Formula & Case & Functional & Quadrupole coupling eQVzz/h of ²⁷Al [MHz] & Net spin on the atom (in its Voronoi cell) [electrons] \\
\hline
alpha-Al$_{2}$O$_{3}$ & missing Al atom (v$_\text{Al}$), charge -1, spin 1, about C1 symmetry, nucleus: Al with 6 O at 1.82 to 1.97 Å, 1.93 Å from the atom with the most spin & PBEsol on HSE06 geometries & 3.24 & -0.003 \\